Computed values

In₂GaAl₂As₅ (indium gallium aluminum arsenide) in Cm, #8 / MACE-MPA-0 (machine-learned potential) / ΔH_f -0.35 eV/atom
Zn3PbSn2As6 in P-4m2 / PBEsol / average DOS within approximately ±0.4 eV of the Fermi level 0.078 states/eV per atom
Al4P3As in Amm2, neutral P-on-As antisite, under -1.2% of biaxial strain in the (001) plane, 32-atom cell / LDA / average outward breathing displacement of the defect's nearest neighbours -0.058 Å / maximum host-atom displacement Δr_max 0.061 Å
W4Ge3Si5 in Cm, neutral Ge vacancy (site 1 of 3), 36-atom cell, from the pure elements / r2SCAN (remark: doubtful: it includes the strain energy of another functional's geometry) / defect formation enthalpy ΔH_f 1.49 eV
CrO₃ (chromium oxide) in Ama2, #40, neutral oxygen-site vacancy (V(O)) (site 3 of 3), 32-atom cell, O-rich / r2SCAN+rVV10 (remark: doubtful) / defect formation enthalpy ΔH_f 2.24 eV
HfTi₃N₂ (hafnium titanium nitride) in Amm2, #38, (010) slab, 13.9 Å film / PBE (remark: doubtful: it includes the strain energy of another functional's geometry) / surface formation energy 2.23 J/m²
LiMgN (lithium magnesium nitride), slab cut parallel to the (101) plane, about 12 Å thick, with Ag for the outermost Li / PBEsol / ionisation energy 3.20 eV
NbSeTe in Cm, #8, neutral tellurium-site vacancy (V(Te)) (site 1 of 3), 27-atom cell, from the pure elements / PET-MAD-S 1.6 (machine-learned potential) (remark: doubtful: it includes the strain energy of another functional's geometry) / defect formation enthalpy ΔH_f 1.97 eV
NaPb₃ intermetallic in Pm3̄m, #221, (111) slab, 11.2 Å film / revPBE+D3(BJ) / theoretical electronic band gap 0.00 eV; vs lab value: bulk NaPb3 (cubic, Pm-3m): band gap = 0 eV (a metal, no gap)
Os in P63/mmc, (10-11) surface, 12.5 Å film / r2SCAN / electron work function 5.30 eV; vs lab value: Os (P63/mmc): work function = 6 eV (polycrystal, Richardson value with fitted prefactor, thermionic emission)
Hf₂ZrS₆ (hafnium zirconium sulfide) in C2/m, #12 / PBE+D3(BJ) / K_0 40 GPa
Ge in P43212, neutral Ge vacancy (site 2 of 2), 24-atom cell, from the pure elements / PET-OMat-S (machine-learned potential) / defect formation enthalpy ΔH_f 1.75 eV
GeAsSe in Pnna, #52, 2D form, 2 layers / HSEsol / ionisation energy 6.21 eV
In4Sb3As in I-42m / PBE (remark: doubtful: the cell and its end members may not have kept one structure) / energy of mixing ΔE_mix (reference states: InSb and InAs, both in space group I4̄m2) 3.976 meV atom⁻¹
SrCaIr2O6 in Amm2 / LAK (remark: doubtful) / cell volume per atom 12.3 Å3/atom
Fe₂CoNi intermetallic in Pmmm, #47 / MACE-MPA-0 (machine-learned potential) / lowest ω_opt(Γ) (< 0 if imaginary) 109.6 cm-1